Relaxed structures from a DFT study of the reaction B2H6(g) → BH3* + BH3(g) (dissociative adsorption) at two neighbouring rebonded atoms at a step's foot (bare Ge and bare Ge) on otherwise H-covered Si(001)-2×1 with rebonded SB steps

They can include metastable forms and reference structures, such as a clean host or a free molecule. Learned potentials proposed many of the starting structures, and made any amorphous part.

A slab (B2Ge2H96Si202), relaxed in r2SCAN+rVV10 with the first 128 atoms held:
302
Lattice="15.3748 0 0 0 30.7495 0 0 0 25" pbc="T T F"
H 1.922 0.789 6
H 5.766 0.789 6
H 9.609 0.789 6
H 13.453 0.789 6
H 1.922 3.055 6
H 5.766 3.055 6
H 9.609 3.055 6
H 13.453 3.055 6
H 1.922 4.633 6
H 5.766 4.633 6
H 9.609 4.633 6
H 13.453 4.633 6
H 1.922 6.899 6
H 5.766 6.899 6
H 9.609 6.899 6
H 13.453 6.899 6
H 1.922 8.476 6
H 5.766 8.476 6
H 9.609 8.476 6
H 13.453 8.476 6
H 1.922 10.742 6
H 5.766 10.742 6
H 9.609 10.742 6
H 13.453 10.742 6
H 1.922 12.32 6
H 5.766 12.32 6
H 9.609 12.32 6
H 13.453 12.32 6
H 1.922 14.586 6
H 5.766 14.586 6
H 9.609 14.586 6
H 13.453 14.586 6
H 1.922 16.164 6
H 5.766 16.164 6
H 9.609 16.164 6
H 13.453 16.164 6
H 1.922 18.43 6
H 5.766 18.43 6
H 9.609 18.43 6
H 13.453 18.43 6
H 1.922 20.007 6
H 5.766 20.007 6
H 9.609 20.007 6
H 13.453 20.007 6
H 1.922 22.273 6
H 5.766 22.273 6
H 9.609 22.273 6
H 13.453 22.273 6
H 1.922 23.851 6
H 5.766 23.851 6
H 9.609 23.851 6
H 13.453 23.851 6
H 1.922 26.117 6
H 5.766 26.117 6
H 9.609 26.117 6
H 13.453 26.117 6
H 1.922 27.695 6
H 5.766 27.695 6
H 9.609 27.695 6
H 13.453 27.695 6
H 1.922 29.961 6
H 5.766 29.961 6
H 9.609 29.961 6
H 13.453 29.961 6
Si 1.922 1.922 6.968
Si 5.766 1.922 6.968
Si 9.609 1.922 6.968
Si 13.453 1.922 6.968
Si 1.922 5.766 6.968
Si 5.766 5.766 6.968
Si 9.609 5.766 6.968
Si 13.453 5.766 6.968
Si 1.922 9.609 6.968
Si 5.766 9.609 6.968
Si 9.609 9.609 6.968
Si 13.453 9.609 6.968
Si 1.922 13.453 6.968
Si 5.766 13.453 6.968
Si 9.609 13.453 6.968
Si 13.453 13.453 6.968
Si 1.922 17.297 6.968
Si 5.766 17.297 6.968
Si 9.609 17.297 6.968
Si 13.453 17.297 6.968
Si 1.922 21.14 6.968
Si 5.766 21.14 6.968
Si 9.609 21.14 6.968
Si 13.453 21.14 6.968
Si 1.922 24.984 6.968
Si 5.766 24.984 6.968
Si 9.609 24.984 6.968
Si 13.453 24.984 6.968
Si 1.922 28.828 6.968
Si 5.766 28.828 6.968
Si 9.609 28.828 6.968
Si 13.453 28.828 6.968
Si 0 1.922 8.327
Si 3.844 1.922 8.327
Si 7.687 1.922 8.327
Si 11.531 1.922 8.327
Si 0 5.766 8.327
Si 3.844 5.766 8.327
Si 7.687 5.766 8.327
Si 11.531 5.766 8.327
Si 0 9.609 8.327
Si 3.844 9.609 8.327
Si 7.687 9.609 8.327
Si 11.531 9.609 8.327
Si 0 13.453 8.327
Si 3.844 13.453 8.327
Si 7.687 13.453 8.327
Si 11.531 13.453 8.327
Si 0 17.297 8.327
Si 3.844 17.297 8.327
Si 7.687 17.297 8.327
Si 11.531 17.297 8.327
Si 0 21.14 8.327
Si 3.844 21.14 8.327
Si 7.687 21.14 8.327
Si 11.531 21.14 8.327
Si 0 24.984 8.327
Si 3.844 24.984 8.327
Si 7.687 24.984 8.327
Si 11.531 24.984 8.327
Si 0 28.828 8.327
Si 3.844 28.828 8.327
Si 7.687 28.828 8.327
Si 11.531 28.828 8.327
Si 0 3.844 9.629
Si 3.842 3.844 9.63
Si 7.689 3.843 9.63
Si 11.535 3.843 9.628
Si 3.853 11.526 9.616
Si 7.687 11.526 9.624
Si 11.554 11.525 9.626
Si 15.335 11.528 9.62
Si 3.863 26.911 9.615
Si 7.668 26.911 9.615
Si 11.551 26.911 9.615
Si 15.355 26.911 9.615
Si 3.864 15.382 9.668
Si 7.667 15.38 9.669
Si 11.56 15.382 9.67
Si 15.345 15.381 9.668
Si 3.876 19.219 9.711
Si 7.655 19.219 9.71
Si 11.566 19.22 9.709
Si 15.342 19.219 9.709
Si 3.868 23.057 9.669
Si 7.662 23.057 9.668
Si 11.557 23.057 9.668
Si 15.35 23.057 9.668
Si 3.833 7.712 9.785
Si 7.693 7.716 9.789
Si 11.548 7.713 9.791
Si 15.366 7.716 9.794
Si 3.845 30.719 9.794
Si 7.686 30.719 9.794
Si 11.534 30.719 9.793
Si 15.373 30.719 9.794
Si 1.921 3.844 10.945
Si 5.766 3.837 10.942
Si 9.613 3.838 10.941
Si 13.454 3.846 10.946
Si 1.909 11.498 10.864
Si 9.616 11.493 10.91
Si 1.922 26.94 10.869
Si 9.609 26.941 10.868
Si 5.772 11.59 10.951
Si 13.442 11.566 10.985
Si 1.917 15.382 10.951
Si 9.613 15.381 10.955
Si 1.921 19.219 11.006
Si 9.61 19.223 11.003
Si 1.922 23.057 10.953
Si 9.609 23.059 10.951
Si 5.765 26.858 10.957
Si 13.453 26.858 10.957
Si 5.765 15.439 11.066
Si 13.453 15.417 11.08
Si 5.765 23.011 11.072
Si 13.454 23.011 11.072
Si 5.758 7.748 11.217
Si 9.619 7.749 11.22
Si 1.917 7.757 11.232
Si 5.765 19.222 11.173
Si 13.455 19.22 11.172
Si 1.922 30.679 11.234
Si 5.765 30.657 11.243
Si 9.611 30.677 11.232
Si 13.454 30.66 11.245
Si 13.459 7.801 11.256
Si 1.905 13.394 12.158
Si 9.656 13.408 12.188
Si 1.922 25.044 12.161
Si 9.61 25.045 12.16
Si 5.75 13.484 12.337
Si 1.919 17.269 12.303
Si 9.616 17.276 12.301
Si 1.921 21.168 12.303
Si 9.61 21.173 12.302
Si 5.765 24.968 12.338
Si 13.453 24.968 12.337
Si 1.921 2.01 12.429
Si 5.764 1.999 12.426
Si 9.615 2.006 12.426
Si 13.454 2.004 12.425
Si 1.92 5.678 12.429
Si 5.764 5.675 12.428
Si 9.619 5.674 12.419
Si 13.455 5.693 12.419
Si 13.424 13.465 12.355
Si 1.904 9.849 12.519
Si 5.691 9.837 12.521
Si 9.814 9.796 12.543
Si 1.922 28.588 12.525
Si 9.61 28.589 12.524
Si 13.391 9.881 12.593
Si 5.764 17.278 12.558
Si 13.452 17.274 12.55
Si 5.765 21.168 12.556
Si 13.453 21.167 12.554
Si 5.765 28.558 12.559
Si 13.454 28.559 12.558
Ge 7.767 10.694 13.424
Si 7.756 13.253 13.548
Si 3.845 2.636 13.643
Si 7.689 2.63 13.635
Si 11.535 2.64 13.641
Si 15.373 2.64 13.642
Si 3.842 5.047 13.644
Si 7.695 5.039 13.627
Si 11.54 5.051 13.639
Si 15.37 5.051 13.64
Si 0.047 13.122 13.564
Si 3.768 13.144 13.563
Si 11.474 13.111 13.637
Si 0.062 25.304 13.567
Si 3.781 25.304 13.567
Si 7.75 25.308 13.566
Si 11.469 25.308 13.566
Si -0.001 10.615 13.724
Si 3.792 10.651 13.728
Si 0.024 27.803 13.736
Si 3.82 27.802 13.736
Si 7.711 27.805 13.735
Si 11.508 27.805 13.735
Si 0.112 17.179 13.802
Si 3.725 17.183 13.804
Si 7.807 17.209 13.799
Si 11.42 17.203 13.805
Si 0.115 21.257 13.803
Si 3.727 21.257 13.803
Si 7.804 21.268 13.801
Si 11.417 21.269 13.801
Ge 11.548 10.486 14.187
Si 0.701 15.06 14.894
Si 3.121 15.073 14.902
Si 8.434 15.131 14.928
Si 10.853 15.094 14.896
Si 0.711 23.37 14.9
Si 3.132 23.371 14.9
Si 8.4 23.378 14.9
Si 10.821 23.379 14.899
H 0 2.113 15.039
H 3.846 2.111 15.041
H 7.689 2.116 15.037
H 11.533 2.112 15.039
H -0.001 5.576 15.038
H 3.85 5.577 15.041
H 7.701 5.553 15.029
H 11.529 5.578 15.036
Si 0.712 19.218 14.979
Si 3.127 19.22 14.98
Si 8.408 19.24 14.982
Si 10.822 19.237 14.978
H 0.051 10.139 15.139
H 3.806 10.151 15.134
H 0.039 28.294 15.146
H 3.804 28.294 15.146
H 7.727 28.296 15.145
H 11.491 28.297 15.144
H 7.191 8.12 15.298
H 7.731 10.107 15.421
H 9.068 8.604 15.945
B 7.953 8.998 15.886
H 5.494 8.61 16.35
H 0.223 15.068 16.31
H 3.612 15.065 16.313
H 7.916 15.104 16.328
H 11.315 15.126 16.317
H 0.226 23.37 16.313
H 3.616 23.37 16.314
H 7.914 23.376 16.313
H 11.306 23.376 16.312
H 0.22 19.219 16.389
H 3.621 19.219 16.39
H 7.909 19.232 16.39
H 11.315 19.236 16.388
B 6.566 8.118 16.471
H 6.737 7.055 16.969
H 7.384 8.979 17.06

A slab (B2Ge2H96Si202), relaxed in r2SCAN+rVV10 with the first 128 atoms held:
302
Lattice="15.3748 0 0 0 30.7495 0 0 0 25" pbc="T T F"
H 1.922 0.789 6
H 5.766 0.789 6
H 9.609 0.789 6
H 13.453 0.789 6
H 1.922 3.055 6
H 5.766 3.055 6
H 9.609 3.055 6
H 13.453 3.055 6
H 1.922 4.633 6
H 5.766 4.633 6
H 9.609 4.633 6
H 13.453 4.633 6
H 1.922 6.899 6
H 5.766 6.899 6
H 9.609 6.899 6
H 13.453 6.899 6
H 1.922 8.476 6
H 5.766 8.476 6
H 9.609 8.476 6
H 13.453 8.476 6
H 1.922 10.742 6
H 5.766 10.742 6
H 9.609 10.742 6
H 13.453 10.742 6
H 1.922 12.32 6
H 5.766 12.32 6
H 9.609 12.32 6
H 13.453 12.32 6
H 1.922 14.586 6
H 5.766 14.586 6
H 9.609 14.586 6
H 13.453 14.586 6
H 1.922 16.164 6
H 5.766 16.164 6
H 9.609 16.164 6
H 13.453 16.164 6
H 1.922 18.43 6
H 5.766 18.43 6
H 9.609 18.43 6
H 13.453 18.43 6
H 1.922 20.007 6
H 5.766 20.007 6
H 9.609 20.007 6
H 13.453 20.007 6
H 1.922 22.273 6
H 5.766 22.273 6
H 9.609 22.273 6
H 13.453 22.273 6
H 1.922 23.851 6
H 5.766 23.851 6
H 9.609 23.851 6
H 13.453 23.851 6
H 1.922 26.117 6
H 5.766 26.117 6
H 9.609 26.117 6
H 13.453 26.117 6
H 1.922 27.695 6
H 5.766 27.695 6
H 9.609 27.695 6
H 13.453 27.695 6
H 1.922 29.961 6
H 5.766 29.961 6
H 9.609 29.961 6
H 13.453 29.961 6
Si 1.922 1.922 6.968
Si 5.766 1.922 6.968
Si 9.609 1.922 6.968
Si 13.453 1.922 6.968
Si 1.922 5.766 6.968
Si 5.766 5.766 6.968
Si 9.609 5.766 6.968
Si 13.453 5.766 6.968
Si 1.922 9.609 6.968
Si 5.766 9.609 6.968
Si 9.609 9.609 6.968
Si 13.453 9.609 6.968
Si 1.922 13.453 6.968
Si 5.766 13.453 6.968
Si 9.609 13.453 6.968
Si 13.453 13.453 6.968
Si 1.922 17.297 6.968
Si 5.766 17.297 6.968
Si 9.609 17.297 6.968
Si 13.453 17.297 6.968
Si 1.922 21.14 6.968
Si 5.766 21.14 6.968
Si 9.609 21.14 6.968
Si 13.453 21.14 6.968
Si 1.922 24.984 6.968
Si 5.766 24.984 6.968
Si 9.609 24.984 6.968
Si 13.453 24.984 6.968
Si 1.922 28.828 6.968
Si 5.766 28.828 6.968
Si 9.609 28.828 6.968
Si 13.453 28.828 6.968
Si 0 1.922 8.327
Si 3.844 1.922 8.327
Si 7.687 1.922 8.327
Si 11.531 1.922 8.327
Si 0 5.766 8.327
Si 3.844 5.766 8.327
Si 7.687 5.766 8.327
Si 11.531 5.766 8.327
Si 0 9.609 8.327
Si 3.844 9.609 8.327
Si 7.687 9.609 8.327
Si 11.531 9.609 8.327
Si 0 13.453 8.327
Si 3.844 13.453 8.327
Si 7.687 13.453 8.327
Si 11.531 13.453 8.327
Si 0 17.297 8.327
Si 3.844 17.297 8.327
Si 7.687 17.297 8.327
Si 11.531 17.297 8.327
Si 0 21.14 8.327
Si 3.844 21.14 8.327
Si 7.687 21.14 8.327
Si 11.531 21.14 8.327
Si 0 24.984 8.327
Si 3.844 24.984 8.327
Si 7.687 24.984 8.327
Si 11.531 24.984 8.327
Si 0 28.828 8.327
Si 3.844 28.828 8.327
Si 7.687 28.828 8.327
Si 11.531 28.828 8.327
Si 0.001 3.843 9.63
Si 3.845 3.843 9.63
Si 7.688 3.844 9.631
Si 11.53 3.844 9.631
Si 3.877 11.524 9.627
Si 7.649 11.531 9.609
Si 11.559 11.53 9.609
Si 15.354 11.524 9.624
Si 3.863 26.911 9.615
Si 7.668 26.911 9.615
Si 11.551 26.911 9.616
Si 15.355 26.911 9.616
Si 3.868 15.381 9.669
Si 7.659 15.382 9.669
Si 11.555 15.381 9.669
Si 15.351 15.38 9.67
Si 3.875 19.219 9.71
Si 7.653 19.219 9.71
Si 11.563 19.219 9.711
Si 15.342 19.219 9.711
Si 3.868 23.057 9.668
Si 7.662 23.057 9.668
Si 11.556 23.057 9.668
Si 15.35 23.057 9.669
Si 0.006 7.715 9.792
Si 3.851 7.719 9.798
Si 7.675 7.713 9.789
Si 11.537 7.714 9.787
Si -0.001 30.719 9.794
Si 3.846 30.719 9.794
Si 7.685 30.719 9.794
Si 11.533 30.719 9.794
Si 9.605 11.539 10.826
Si 1.923 3.842 10.944
Si 5.766 3.843 10.945
Si 9.609 3.845 10.947
Si 13.454 3.837 10.944
Si 1.927 11.496 10.87
Si 1.922 26.94 10.869
Si 9.609 26.942 10.868
Si 5.774 11.56 10.994
Si 13.446 11.569 10.979
Si 1.922 15.379 10.955
Si 9.607 15.395 10.95
Si 1.921 19.218 11.006
Si 9.608 19.226 11.005
Si 1.922 23.056 10.953
Si 9.609 23.06 10.951
Si 5.765 26.858 10.957
Si 13.453 26.857 10.957
Si 5.763 15.423 11.075
Si 13.452 15.427 11.074
Si 5.765 23.01 11.072
Si 13.453 23.009 11.072
Si 9.608 7.737 11.204
Si 1.926 7.755 11.236
Si 13.459 7.752 11.238
Si 5.764 19.22 11.173
Si 13.452 19.219 11.174
Si 1.922 30.678 11.234
Si 5.766 30.66 11.245
Si 9.608 30.68 11.233
Si 13.454 30.657 11.244
Si 5.766 7.784 11.263
Si 1.926 13.392 12.164
Si 9.588 13.412 12.161
Si 1.922 25.043 12.161
Si 9.609 25.046 12.161
Si 5.771 13.47 12.348
Si 1.921 17.269 12.305
Si 9.604 17.28 12.304
Si 1.921 21.168 12.304
Si 9.608 21.174 12.303
Si 5.765 24.968 12.338
Si 13.453 24.967 12.338
Si 1.923 2.008 12.428
Si 5.767 2.003 12.427
Si 9.608 2.009 12.428
Si 13.454 1.999 12.426
Si 1.924 5.674 12.431
Si 5.767 5.682 12.427
Si 9.61 5.678 12.435
Si 13.454 5.67 12.432
Si 9.513 9.85 12.398
Si 13.457 13.471 12.35
Si 1.933 9.847 12.525
Si 1.922 28.588 12.525
Si 9.609 28.59 12.525
Si 13.506 9.834 12.571
Si 5.787 9.869 12.619
Si 5.763 17.274 12.553
Si 13.452 17.273 12.558
Si 5.764 21.166 12.555
Si 13.452 21.166 12.556
Si 5.765 28.558 12.559
Si 13.453 28.557 12.559
Si 0 2.633 13.642
Si 3.846 2.636 13.642
Si 7.687 2.639 13.643
Si 11.533 2.633 13.639
Si 0.002 5.044 13.645
Si 3.848 5.047 13.644
Si 11.532 5.043 13.647
Si 7.685 5.051 13.647
Ge 11.446 10.651 13.589
Si 0.068 13.136 13.576
Si 3.784 13.13 13.573
Si 7.747 13.14 13.584
Si 11.453 13.214 13.565
Si 0.062 25.303 13.567
Si 3.781 25.304 13.567
Si 7.749 25.307 13.566
Si 11.468 25.307 13.566
Si 0.024 27.802 13.736
Si 3.82 27.802 13.736
Si 7.711 27.804 13.736
Si 11.507 27.804 13.736
Si 0.05 10.637 13.751
Si 3.819 10.628 13.751
Si 0.116 17.182 13.806
Si 3.728 17.181 13.804
Si 7.798 17.194 13.804
Si 11.411 17.201 13.803
Si 0.115 21.257 13.804
Si 3.728 21.257 13.803
Si 7.801 21.264 13.802
Si 11.414 21.265 13.803
Ge 7.756 10.591 13.91
Si 0.715 15.072 14.907
Si 3.135 15.067 14.903
Si 8.378 15.084 14.902
Si 10.795 15.112 14.923
Si 0.711 23.37 14.901
Si 3.132 23.37 14.9
Si 8.398 23.376 14.901
Si 10.818 23.376 14.901
H 0.001 2.106 15.039
H 3.845 2.108 15.039
H 7.688 2.11 15.04
H 11.532 2.105 15.036
H 0 5.572 15.042
H 3.845 5.573 15.041
H 7.686 5.579 15.044
H 11.538 5.554 15.049
Si 0.715 19.22 14.981
Si 3.129 19.219 14.98
Si 8.397 19.23 14.98
Si 10.812 19.234 14.983
H 11.001 8.204 15.11
H 0.039 28.293 15.146
H 3.804 28.294 15.146
H 7.727 28.295 15.145
H 11.492 28.295 15.145
H 9.416 9.19 15.223
H 0.06 10.14 15.158
H 3.767 10.149 15.163
H 11.256 10.264 15.258
B 10.622 9.19 15.678
B 8.524 9.996 15.786
H 8.957 10.971 16.324
H 0.227 15.07 16.319
H 3.618 15.071 16.316
H 7.894 15.093 16.315
H 11.301 15.093 16.327
H 0.227 23.369 16.314
H 3.616 23.369 16.314
H 7.912 23.374 16.313
H 11.304 23.374 16.314
H 7.861 9.241 16.433
H 0.221 19.219 16.391
H 3.622 19.219 16.39
H 7.903 19.229 16.39
H 11.308 19.229 16.391
H 10.825 9.315 16.845

A slab (B2Ge2H96Si202), relaxed in r2SCAN+rVV10 with the first 128 atoms held:
302
Lattice="15.3748 0 0 0 30.7495 0 0 0 25" pbc="T T F"
H 1.922 0.789 6
H 5.766 0.789 6
H 9.609 0.789 6
H 13.453 0.789 6
H 1.922 3.055 6
H 5.766 3.055 6
H 9.609 3.055 6
H 13.453 3.055 6
H 1.922 4.633 6
H 5.766 4.633 6
H 9.609 4.633 6
H 13.453 4.633 6
H 1.922 6.899 6
H 5.766 6.899 6
H 9.609 6.899 6
H 13.453 6.899 6
H 1.922 8.476 6
H 5.766 8.476 6
H 9.609 8.476 6
H 13.453 8.476 6
H 1.922 10.742 6
H 5.766 10.742 6
H 9.609 10.742 6
H 13.453 10.742 6
H 1.922 12.32 6
H 5.766 12.32 6
H 9.609 12.32 6
H 13.453 12.32 6
H 1.922 14.586 6
H 5.766 14.586 6
H 9.609 14.586 6
H 13.453 14.586 6
H 1.922 16.164 6
H 5.766 16.164 6
H 9.609 16.164 6
H 13.453 16.164 6
H 1.922 18.43 6
H 5.766 18.43 6
H 9.609 18.43 6
H 13.453 18.43 6
H 1.922 20.007 6
H 5.766 20.007 6
H 9.609 20.007 6
H 13.453 20.007 6
H 1.922 22.273 6
H 5.766 22.273 6
H 9.609 22.273 6
H 13.453 22.273 6
H 1.922 23.851 6
H 5.766 23.851 6
H 9.609 23.851 6
H 13.453 23.851 6
H 1.922 26.117 6
H 5.766 26.117 6
H 9.609 26.117 6
H 13.453 26.117 6
H 1.922 27.695 6
H 5.766 27.695 6
H 9.609 27.695 6
H 13.453 27.695 6
H 1.922 29.961 6
H 5.766 29.961 6
H 9.609 29.961 6
H 13.453 29.961 6
Si 1.922 1.922 6.968
Si 5.766 1.922 6.968
Si 9.609 1.922 6.968
Si 13.453 1.922 6.968
Si 1.922 5.766 6.968
Si 5.766 5.766 6.968
Si 9.609 5.766 6.968
Si 13.453 5.766 6.968
Si 1.922 9.609 6.968
Si 5.766 9.609 6.968
Si 9.609 9.609 6.968
Si 13.453 9.609 6.968
Si 1.922 13.453 6.968
Si 5.766 13.453 6.968
Si 9.609 13.453 6.968
Si 13.453 13.453 6.968
Si 1.922 17.297 6.968
Si 5.766 17.297 6.968
Si 9.609 17.297 6.968
Si 13.453 17.297 6.968
Si 1.922 21.14 6.968
Si 5.766 21.14 6.968
Si 9.609 21.14 6.968
Si 13.453 21.14 6.968
Si 1.922 24.984 6.968
Si 5.766 24.984 6.968
Si 9.609 24.984 6.968
Si 13.453 24.984 6.968
Si 1.922 28.828 6.968
Si 5.766 28.828 6.968
Si 9.609 28.828 6.968
Si 13.453 28.828 6.968
Si 0 1.922 8.327
Si 3.844 1.922 8.327
Si 7.687 1.922 8.327
Si 11.531 1.922 8.327
Si 0 5.766 8.327
Si 3.844 5.766 8.327
Si 7.687 5.766 8.327
Si 11.531 5.766 8.327
Si 0 9.609 8.327
Si 3.844 9.609 8.327
Si 7.687 9.609 8.327
Si 11.531 9.609 8.327
Si 0 13.453 8.327
Si 3.844 13.453 8.327
Si 7.687 13.453 8.327
Si 11.531 13.453 8.327
Si 0 17.297 8.327
Si 3.844 17.297 8.327
Si 7.687 17.297 8.327
Si 11.531 17.297 8.327
Si 0 21.14 8.327
Si 3.844 21.14 8.327
Si 7.687 21.14 8.327
Si 11.531 21.14 8.327
Si 0 24.984 8.327
Si 3.844 24.984 8.327
Si 7.687 24.984 8.327
Si 11.531 24.984 8.327
Si 0 28.828 8.327
Si 3.844 28.828 8.327
Si 7.687 28.828 8.327
Si 11.531 28.828 8.327
Si -0.001 3.844 9.629
Si 3.842 3.843 9.63
Si 7.689 3.843 9.63
Si 11.533 3.843 9.629
Si 3.855 11.524 9.618
Si 7.686 11.527 9.622
Si 11.559 11.525 9.624
Si 15.338 11.528 9.62
Si 3.863 26.911 9.616
Si 7.668 26.911 9.615
Si 11.551 26.911 9.615
Si 15.355 26.911 9.615
Si 3.861 15.383 9.667
Si 7.666 15.381 9.669
Si 11.562 15.383 9.669
Si 15.345 15.38 9.669
Si 3.875 19.219 9.711
Si 7.655 19.219 9.711
Si 11.565 19.219 9.709
Si 15.342 19.219 9.709
Si 3.868 23.057 9.669
Si 7.662 23.057 9.668
Si 11.556 23.057 9.668
Si 15.35 23.057 9.668
Si 3.833 7.713 9.786
Si 7.692 7.716 9.789
Si 11.548 7.713 9.79
Si 15.367 7.716 9.794
Si 3.845 30.719 9.795
Si 7.686 30.719 9.795
Si 11.533 30.719 9.794
Si 15.373 30.719 9.794
Si 1.921 3.843 10.944
Si 5.765 3.838 10.942
Si 9.611 3.84 10.942
Si 13.454 3.846 10.945
Si 1.911 11.497 10.867
Si 9.619 11.499 10.901
Si 1.922 26.94 10.869
Si 9.609 26.942 10.868
Si 5.775 11.587 10.955
Si 13.445 11.565 10.986
Si 1.917 15.381 10.953
Si 9.615 15.388 10.951
Si 1.921 19.219 11.006
Si 9.61 19.224 11.004
Si 1.922 23.056 10.953
Si 9.609 23.06 10.951
Si 5.765 26.858 10.957
Si 13.453 26.858 10.957
Si 5.761 15.443 11.062
Si 13.452 15.416 11.082
Si 5.765 23.011 11.072
Si 13.453 23.011 11.072
Si 5.758 7.747 11.219
Si 9.618 7.747 11.218
Si 1.918 7.756 11.232
Si 5.765 19.223 11.173
Si 13.454 19.219 11.173
Si 1.921 30.679 11.234
Si 5.766 30.658 11.245
Si 9.61 30.68 11.234
Si 13.453 30.66 11.245
Si 13.459 7.798 11.255
Si 1.906 13.393 12.161
Si 9.662 13.413 12.178
Si 1.922 25.044 12.161
Si 9.609 25.046 12.16
Si 5.743 13.489 12.33
Si 1.918 17.269 12.304
Si 9.616 17.278 12.303
Si 1.921 21.168 12.304
Si 9.61 21.174 12.302
Si 5.765 24.968 12.338
Si 13.453 24.968 12.337
Si 1.92 2.009 12.428
Si 5.766 2.001 12.428
Si 9.611 2.009 12.429
Si 13.453 2.004 12.425
Si 1.919 5.677 12.428
Si 5.763 5.674 12.427
Si 9.615 5.675 12.422
Si 13.454 5.692 12.418
Si 13.425 13.464 12.358
Si 1.906 9.847 12.521
Si 5.693 9.832 12.532
Si 9.813 9.8 12.53
Si 1.922 28.588 12.525
Si 9.609 28.59 12.524
Si 13.395 9.878 12.592
Si 5.762 17.279 12.558
Si 13.452 17.273 12.552
Si 5.765 21.169 12.556
Si 13.453 21.167 12.554
Si 5.765 28.558 12.559
Si 13.453 28.559 12.558
Ge 7.774 10.706 13.41
Si 7.754 13.26 13.523
Si 3.844 2.636 13.641
Si 7.687 2.639 13.64
Si 11.534 2.641 13.641
Si 15.372 2.64 13.641
Si 3.841 5.046 13.641
Si 7.691 5.051 13.635
Si 11.538 5.052 13.638
Si 15.369 5.051 13.639
Si 0.048 13.121 13.567
Si 3.768 13.143 13.567
Si 11.471 13.111 13.636
Si 0.062 25.304 13.567
Si 3.781 25.304 13.567
Si 7.75 25.308 13.566
Si 11.469 25.309 13.566
Si 0.001 10.614 13.725
Si 3.793 10.648 13.735
Si 0.023 27.803 13.736
Si 3.82 27.803 13.736
Si 7.711 27.805 13.735
Si 11.508 27.805 13.735
Si 0.112 17.179 13.804
Si 3.724 17.183 13.804
Si 7.805 17.211 13.799
Si 11.419 17.202 13.806
Si 0.115 21.257 13.803
Si 3.727 21.258 13.804
Si 7.803 21.269 13.801
Si 11.417 21.269 13.802
Ge 11.541 10.483 14.173
Si 0.701 15.06 14.896
Si 3.121 15.073 14.904
Si 8.432 15.127 14.918
Si 10.851 15.091 14.896
Si 0.711 23.37 14.9
Si 3.131 23.371 14.901
Si 8.4 23.379 14.901
Si 10.82 23.379 14.9
H -0.001 2.113 15.039
H 3.844 2.111 15.04
H 7.687 2.119 15.04
H 11.533 2.114 15.039
H 3.846 5.575 15.039
H 7.689 5.579 15.033
H 11.531 5.579 15.036
H 15.373 5.576 15.037
Si 0.712 19.218 14.979
Si 3.126 19.221 14.981
Si 8.407 19.241 14.983
Si 10.821 19.237 14.979
H 0.051 10.137 15.14
H 3.81 10.143 15.139
H 0.039 28.294 15.146
H 3.804 28.294 15.146
H 7.727 28.296 15.145
H 11.491 28.297 15.145
H 8.186 10.119 15.462
H 0.224 15.069 16.312
H 3.612 15.067 16.315
H 7.911 15.077 16.319
H 11.307 15.12 16.319
H 0.227 23.37 16.314
H 3.616 23.37 16.314
H 7.914 23.375 16.314
H 11.306 23.376 16.313
B 7.663 10.7 16.394
H 8.073 11.937 16.407
H 0.22 19.22 16.39
H 3.621 19.219 16.391
H 7.908 19.232 16.391
H 11.313 19.236 16.39
H 6.486 10.652 16.541
H 9.876 11.57 17.292
H 8.286 10.294 17.472
B 8.709 11.549 17.503
H 8.204 12.092 18.43
